First-principles data

| Crystal | System | Functional | Remark | Transport cross section at 100 eV [Å²] | Transport cross section at 300 eV [Å²] |
|---|---|---|---|---|---|
| single gas-phase pair of neutral Zn and In atoms | lowest electronic state obtained, classical binary collision, repulsive part of the potential only, energy in the centre-of-mass frame | scalar-relativistic CCSD(T) | not checked against measurements | 4.44 | 2.85 |